[HSE06] α-quartz SiO₂, defect pair of As replacing Si and As replacing Si, charge +1, spin 1/2, about C1 symmetry, nucleus: As with 4 O at 1.71 to 2.00 Å, part of the defect and with the most spin (remark: this charge is never the stable one; the isotropic part lacks core polarization; in a test radical the isotropic part was over 25% off the all-electron value): ⁷⁵As isotropic hfcc = 4357 MHz, axial hyperfine interaction parameter b for ⁷⁵As (where A∥ = a + 2b) = 90.6 MHz